crystal	method	remark	activation energy E_a of the impurity diffusion coefficient [eV]
Sn-doped Ag (dilute limit, −1.5 GPa, 400 °C)	PBEsol energies in the five-frequency model	positive pressure is hydrostatic tension	1.74
Sn-doped Cu (dilute limit, −0.8 GPa, 380 °C)	PBEsol energies in the five-frequency model	positive pressure is hydrostatic tension	1.83